* TaNbCoSi2 in Imm2, no. 44: r2SCAN meta-GGA bulk modulus K 231 GPa
* NbVFe2 in P4/mmm: DFT (PBEsol) bulk modulus K 242 GPa
* SrZn2InGa in I4mm, no. 107: PET-OMat-S (machine-learned potential) bulk modulus K 46 GPa
* CuGe2P3 in Cc, no. 9: DFT (PBEsol) bulk modulus K 90 GPa [measured: CuGe2P3 (E1, F-43m): bulk modulus = 86.7 GPa]
* HgZn2Te3 in P3m1, no. 156: Stillinger-Weber (force field) bulk modulus K 49 GPa
* MgCd2Zn2S5 in Cm, no. 8: PET-MAD-S 1.6 (machine-learned potential) bulk modulus K 65 GPa
* Sr2CdO3 in Immm, no. 71: DFT (PBEsol) bulk modulus K 104 GPa
* In4GaAs2Sb3 in Imm2, no. 44: DFT (PBEsol) bulk modulus K 48 GPa
* Mo3Ge2Si4 in I4/mmm, no. 139: SG4 bulk modulus K 210 GPa
* HfNiGe2 in Pmn2_1, no. 31: MACE-MPA-0 (machine-learned potential) bulk modulus K 103 GPa
* Zn8AlGa in C2/m, no. 12: PET-OMAD-S (machine-learned potential) bulk modulus K 80 GPa
* AgInTe4 in P-1, no. 2: MACE-MPA-0 (machine-learned potential) bulk modulus K 26 GPa